bare TiN(100), WCl5 adsorbed on a full inhibitor layer of aniline (bound by aniline → C6H6N* + ½ H2; 4.5 per nm²), 1.78 nm² cell by r²SCAN+rVV10 (remark: its electronic state is in doubt; the adsorbed precursor is ionized, so this holds only at about one per cell) -> closest approach of the molecule's Cl to any inhibitor H atom 2.71 Å, height of the precursor W atom above the topmost heavy atom of the undisturbed layer 3.6 Å, Bader charge of the adsorbate -0.47 e
pristine W(110), trichloro(cyclopentadienyl)hafnium adsorbed on a full inhibitor layer of bis(dimethylamino)dimethylsilane (bound by SiMe2(NMe2)2 → SiC4H12N* + C2H6N*; 1.3 per nm²), A = 1.48 nm² per cell by r²SCAN+rVV10 -> closest approach of the molecule's Cl to any inhibitor H atom 2.87 Å, height of the precursor Hf atom above the topmost heavy atom of the undisturbed layer 3.0 Å, Bader charge of the adsorbate 0.00 e
bare Cu(111), dichlorobis(cyclopentadienyl)hafnium adsorbed on a full inhibitor layer of acetic acid (bound by AcOH → C2H3O2* + ½ H2; 6.7 per nm²), 1.48 nm² cell by r²SCAN+rVV10 -> closest approach of the molecule's Cl to any inhibitor H atom 2.91 Å, height of the precursor Hf atom above the topmost heavy atom of the undisturbed layer 4.0 Å, Bader charge of the adsorbate 0.01 e